Calculated properties

[optB86b-vdW on r2SCAN geometries] ScAl intermetallic (Pm-3m), molybdenum diffusing by the vacancy mechanism, on the Al sublattice, in a pair with one Al vacancy (remark: not checked against measurements; the whole cell distorts, so it may depend on the cell's size; an upper bound; activation energies built on it missed their lab check): migration barrier (in all three dimensions) = 2.76 eV, top of the highest hop in which the guest moves (above the lowest guest-vacancy pair) = 2.51 eV